First-principles data

When monoclinic Cu<sub>2</sub>CdSiS<sub>4</sub> (No. 7) is calculated with r²SCAN, the mass density is 4.29 g/cm³, the energy relative to competing phases is 12 meV atom⁻¹ and the E<sub>coh</sub> is 3.80 eV atom⁻¹. In the lab, Cu2CdSiS4 (orthorhombic, Pmn21) shows a density of 4.27 g/cm³ (X-ray density).